DFT results

Q: What does PBEsol+DMFT give for hexagonal iron cyanamide (FeCN2) [P63/mmc, no. 194] (remark: not the ground state)?
A: The highest long-lived on-site d-electron moment in the paramagnetic (PM) phase is 3.752 μB and the largest instantaneous d-electron local moment is 3.789 μB.

Task: estimate the PBEsol+DMFT result for tetragonal intermetallic Mn2FePtPd2 [P4mm, no. 99] (remark: not the ground state).
Answer: highest long-lived on-site d-electron moment in the paramagnetic (PM) phase 3.890 μB and largest instantaneous d-electron local moment 3.986 μB

Task: estimate the PBEsol+DMFT result for tetragonal intermetallic VMo2 [I4/mmm, no. 139].
Answer: highest long-lived on-site d-electron moment in the paramagnetic (PM) phase 0.127 μB, largest instantaneous d-electron local moment 1.816 μB and quasiparticle mass renormalization 1.153

Q: What does PBEsol+DMFT give for tetragonal calcium nickel nitride (CaNiN) [P4/mmm, no. 123] (uniaxially strained by -0.8% along [001])?
A: The highest long-lived on-site d-electron moment in the paramagnetic (PM) phase is 0.154 μB, the largest instantaneous d-electron local moment is 1.021 μB and the quasiparticle mass renormalization is 1.436.

Task: estimate the PBEsol+DMFT result for CrIr2Zn [P4/mmm].
Answer: highest long-lived on-site d-electron moment in the paramagnetic (PM) phase 0.404 μB, largest instantaneous d-electron local moment 2.032 μB and quasiparticle mass renormalization 1.236

Q: What does PBEsol+DMFT give for rhombohedral bismuth iron oxide ((11-20)-plane biaxial strain: +2%, cell clamped out of plane)?
A: The highest long-lived on-site d-electron moment in the paramagnetic (PM) phase is 4.700 μB and the largest instantaneous d-electron local moment is 4.726 μB.

Q: What does PBEsol+DMFT give for triclinic C12H14MnN4O14 [P-1, no. 2] (under 1.5 GPa)?
A: The highest long-lived on-site d-electron moment in the paramagnetic (PM) phase is 4.724 μB and the largest instantaneous d-electron local moment is 4.753 μB.

Task: estimate the PBEsol+DMFT result for rhombohedral potassium iron oxide KFeO3 [R-3, no. 148].
Answer: highest long-lived on-site d-electron moment in the paramagnetic (PM) phase 2.809 μB and largest instantaneous d-electron local moment 3.085 μB

Q: What does PBEsol+DMFT give for hexagonal dysprosium iron boride DyFe3B2 [P6/mmm, no. 191] (+6.75% shear, axes [11-20] and [0001])?
A: The highest long-lived on-site d-electron moment in the paramagnetic (PM) phase is 0.588 μB, the largest instantaneous d-electron local moment is 1.792 μB and the quasiparticle mass renormalization is 1.770.

Q: What does PBEsol+DMFT give for hexagonal tungsten vanadium telluride W3VTe8 [P-6m2, no. 187]?
A: The highest long-lived on-site d-electron moment in the paramagnetic (PM) phase is 0.764 μB, the largest instantaneous d-electron local moment is 2.010 μB and the quasiparticle mass renormalization is 1.632.

Task: estimate the PBEsol+DMFT result for CrPt9Cu2 [P4/mmm].
Answer: highest long-lived on-site d-electron moment in the paramagnetic (PM) phase 3.327 μB and largest instantaneous d-electron local moment 3.611 μB

Q: What does PBEsol+DMFT give for orthorhombic Cr3GeP [Cmcm, no. 63]?
A: The highest long-lived on-site d-electron moment in the paramagnetic (PM) phase is 0.540 μB, the largest instantaneous d-electron local moment is 2.038 μB and the quasiparticle mass renormalization is 1.438.